Task: estimate the r²SCAN + SOC result for orthorhombic GeSbS (space group Pnna).
Answer: electrical conductivity per relaxation time σ/τ of the undoped material at 900 K 0.00060 ×10¹⁸ per Ω m s